{"formula": "orthorhombic CuAsTe", "sg": "Pnma", "xc": "r2SCAN", "calculated density [g/cc]": 5.96, "signed distance to the hull of all other phases (positive above) [meV atom⁻¹]": -5, "cohesive energy per atom [eV atom⁻¹]": 3.08, "density of states at the Fermi energy [per eV per atom]": 0.18}
{"formula": "Ba2InRuO6", "sg": "P-3m1", "case": "(0001) surface", "xc": "r2SCAN", "surface energy [J/m^2]": 1.21}